Calculated properties

Q: What does r²SCAN on HSE06 geometries give for the V_Si–Se_Si center in Si (charge -1, spin 1/2, about Cs symmetry, nucleus: Si with 3 Si at 2.36 to 2.43 Å, with the most spin, mean of 2 alike) (remark: sensitive to the k-mesh)?
A: The site spin magnetisation (Voronoi-cell integration) is 0.241 electrons.